Computed values

Compound & Symmetry & Case & Method & Remark & Result \\
\hline
ordered SnS0.5Se0.5Te & P3m1 & substitutional chlorine impurity at the tellurium site (Cl(Te)) (site 1 of 2), sublattice concentration 1/8 & PBE+D3(BJ) & - & ΔE_sub -1.3 eV \\
In4AsPO10 & P1 & neutral indium-site vacancy (V(In)) (site 4 of 4), supercell size: 32 atoms, reference: pure elements & vdW-DF2 & doubtful: it includes the strain energy of another functional's geometry & formation energy E_f 5.3 eV \\
BiSbTe3 & P-1 & neutral Te vacancy (next to 3 Bi and 3 Sb), 30-atom cell & PBE+D3(BJ) & - & average displacement of first-nearest-neighbor atoms away from the defect site -0.125 Å; displacement d_max of the most displaced host atom 0.511 Å \\
Nb2SC & Imm2 & (010) surface, 6.4 Å film & GGA-PBE & - & mean density of states in a window of roughly ±0.2 eV centred on E_F 0.392 states/eV per atom \\